Computed values

crystal, space group, case, theory, remark, result
tetrataenite (FeNi), -, "uniaxial ε_[100] = +3%, ε⊥ = 0", DFT (PBEsol), not the ground state, mean NN distance 2.455 Å; shortest Fe–neighbor distance in the first coordination shell 2.455 Å; maximum first-shell bond length around iron 2.529 Å
CdSeSn, R3m, -, DFT (LDA), doubtful: it includes the strain energy of another functional's geometry, formation enthalpy 0.12 eV atom⁻¹
Ag3AuCo3Rh, P-4m2, -, DFT (r2SCAN), doubtful: it relaxed to a cell whose proportions differ from the given one's by over 8%, V/N 14.9 Å³ per atom
PdPt5Ta4, P4/mmm, -, DFT (LDA), -, electronic density of states near the Fermi level (within about 0.2 eV) 0.697 states/eV per atom
Au2BaCu2Mg6, Amm2, -, DFT (PBEsol), -, formation enthalpy -0.30 eV atom⁻¹
Ta5Ga3, I4/mcm, +1.6% biaxial strain in the (110) plane, DFT (r2SCAN), -, V/N 17.0 Å³ per atom
Fe3Ni4Pt, C2/m, -, PET-OMat-S (machine-learned potential), -, GH 80.95 GPa; VRH Young's modulus 209.1 GPa; Hill-averaged Poisson ratio 0.292; longitudinal sound velocity vl (polycrystalline) 5.121 km/s; polycrystalline shear wave velocity 2.778 km/s; Debye temperature from elastic wave velocities 405.1 K
C4NV4W, R-3m, -, AM05, -, electronic density of states near the Fermi level (within about 0.2 eV) 0.516 states/eV per atom
TiV3SSe7, Pm, -, OFR2, -, magnetic moment 0.26 μ_B/atom
Mo2SSe3, P3m1, "+3% (0001) biaxial strain, out-of-plane dimension fixed", rev-vdW-DF2, -, strain energy Es 23.54 meV/atom; mean in-plane normal stress in the tension-positive convention 6.164 GPa
HfPt4Sb4Zr2, I-42m, -, hybrid DFT (HSE06), -, formation enthalpy -1.11 eV atom⁻¹
Ge3N2Sc8Sn, Amm2, -, DFT (PBEsol), -, formation enthalpy -1.16 eV atom⁻¹
HfK2O6Ta, P4/mmm, -, DFT (PBEsol), -, V/N 13.4 Å³ per atom
Ag5Mn, Amm2, -, hybrid DFT (HSE06), not the ground state; doubtful: it includes the strain energy of another functional's geometry, formation enthalpy 0.04 eV atom⁻¹
Ca3V2O7, I4/mmm, -, DFT (r2SCAN), -, V/N 11.3 Å³ per atom
Co3Fe2Ir2Pt, Pmmm, in the Fe2PtPd3Ir2 lattice, DFT (PBEsol), -, magnetic moment 1.54 μ_B/atom